formula & space group & system & method & result \\
\hline
CsErP2O7 & P21/c & at 300 K & DFT-r2SCAN & lattice thermal conductivity along the c axis within a single 100 nm grain 0.94 W/m-K \\
iron(II) dihydrogen diphosphate & C2/c & temperature: 300 K & r²SCAN+U & a-axis lattice thermal conductivity of a single 100 nm grain 3.2 W/m-K; intragrain lattice thermal conductivity along b for a grain size of 100 nm 3.0 W/m-K; lattice thermal conductivity along the c axis within a single 100 nm grain 2.7 W/m-K \\
Cs3(B12H12)I & R-3m & at 300 K & DFT-r2SCAN & a-axis lattice thermal conductivity of a single 100 nm grain 0.35 W/m-K; intragrain lattice thermal conductivity along b for a grain size of 100 nm 0.35 W/m-K; lattice thermal conductivity along the c axis within a single 100 nm grain 0.36 W/m-K \\
BaMo2O5(SeO3)2 & Cmc21 & at 300 K & DFT-r2SCAN & a-axis lattice thermal conductivity of a single 100 nm grain 1.3 W/m-K; intragrain lattice thermal conductivity along b for a grain size of 100 nm 0.91 W/m-K; lattice thermal conductivity along the c axis within a single 100 nm grain 0.97 W/m-K \\
Sr$_2$BN$_2$Br & R$\bar{3}$m & temperature: 600 K & DFT-r2SCAN & a-axis lattice thermal conductivity of a single 100 nm grain 3.0 W/m-K; intragrain lattice thermal conductivity along b for a grain size of 100 nm 3.0 W/m-K; lattice thermal conductivity along the c axis within a single 100 nm grain 1.4 W/m-K \\
Y$_2$Co(SO$_4$)$_2$(TeO$_3$)$_2$ & P$\bar{1}$ & temperature: 300 K & r²SCAN+U & a-axis lattice thermal conductivity of a single 100 nm grain 2.3 W/m-K; intragrain lattice thermal conductivity along b for a grain size of 100 nm 1.6 W/m-K; lattice thermal conductivity along the c axis within a single 100 nm grain 1.6 W/m-K \\
BaGaSnH & P3m1 & temperature: 600 K & DFT-r2SCAN & a-axis lattice thermal conductivity of a single 100 nm grain 2.9 W/m-K; intragrain lattice thermal conductivity along b for a grain size of 100 nm 2.9 W/m-K; lattice thermal conductivity along the c axis within a single 100 nm grain 1.8 W/m-K \\
K$_3$ScSi$_2$O$_7$ & P6$_3$/mmc & temperature: 300 K & DFT-r2SCAN & a-axis lattice thermal conductivity of a single 100 nm grain 2.2 W/m-K; intragrain lattice thermal conductivity along b for a grain size of 100 nm 2.2 W/m-K; lattice thermal conductivity along the c axis within a single 100 nm grain 2.0 W/m-K \\
InAsO$_4$·H$_2$O & P$\bar{1}$ & temperature: 300 K & DFT-r2SCAN & a-axis lattice thermal conductivity of a single 100 nm grain 3.2 W/m-K; intragrain lattice thermal conductivity along b for a grain size of 100 nm 4.0 W/m-K; lattice thermal conductivity along the c axis within a single 100 nm grain 3.8 W/m-K \\
yttrium oxynitrate & Pcca & temperature: 300 K & r²SCAN+rVV10 & a-axis lattice thermal conductivity of a single 100 nm grain 4.3 W/m-K; intragrain lattice thermal conductivity along b for a grain size of 100 nm 0.97 W/m-K; lattice thermal conductivity along the c axis within a single 100 nm grain 4.6 W/m-K \\
silica & P2$_1$/c & temperature: 300 K & DFT-r2SCAN & a-axis lattice thermal conductivity of a single 100 nm grain 3.7 W/m-K; intragrain lattice thermal conductivity along b for a grain size of 100 nm 5.4 W/m-K; lattice thermal conductivity along the c axis within a single 100 nm grain 4.2 W/m-K \\
CaCuP$_4$O$_{12}$ & C2/c & temperature: 300 K & DFT-r2SCAN & a-axis lattice thermal conductivity of a single 100 nm grain 1.6 W/m-K; intragrain lattice thermal conductivity along b for a grain size of 100 nm 1.9 W/m-K; lattice thermal conductivity along the c axis within a single 100 nm grain 1.4 W/m-K \\
LaTa3O9 & Pnma & at 300 K & DFT-r2SCAN & a-axis lattice thermal conductivity of a single 100 nm grain 1.9 W/m-K; intragrain lattice thermal conductivity along b for a grain size of 100 nm 4.5 W/m-K; lattice thermal conductivity along the c axis within a single 100 nm grain 1.6 W/m-K \\
Yb(OH)$_2$Cl & Pnma & temperature: 300 K & r²SCAN+rVV10 & a-axis lattice thermal conductivity of a single 100 nm grain 1.1 W/m-K \\
Ni(SCN)2 & C2/m & at 300 K & r²SCAN+rVV10 & a-axis lattice thermal conductivity of a single 100 nm grain 9.7 W/m-K; intragrain lattice thermal conductivity along b for a grain size of 100 nm 5.9 W/m-K \\
GaNb3(PO4)6 & R3 & at 300 K & DFT-r2SCAN & a-axis lattice thermal conductivity of a single 100 nm grain 1.7 W/m-K; intragrain lattice thermal conductivity along b for a grain size of 100 nm 1.7 W/m-K; lattice thermal conductivity along the c axis within a single 100 nm grain 1.5 W/m-K \\